{"formula": "Nb-Mo-Pt compound NbMo₂Pt", "sg": "#40", "case": "(110) facet, 6.1 Å film", "xc": "r2SCAN meta-GGA", "surface energy σ [J/m2]": 2.8}
{"formula": "Mg-Ag-Cu compound Mg₃AgCu₂", "sg": "#123", "case": "(110) facet, 8.8 Å film", "xc": "MACE-MPA-0 (machine-learned potential)", "surface energy σ [J/m2]": 0.8}
{"formula": "Sc-Ni-Ga compound Sc₃Ni₂Ga", "sg": "#123", "case": "(110) facet, 4.5 Å film", "xc": "GGA-PBEsol", "surface energy σ [J/m2]": 1.4}
{"formula": "strontium tin oxide Sr₂SnO₄", "sg": "#64", "case": "(110) facet, 5.2 Å film", "xc": "MACE-MPA-0 (machine-learned potential)", "surface energy σ [J/m2]": 1.0}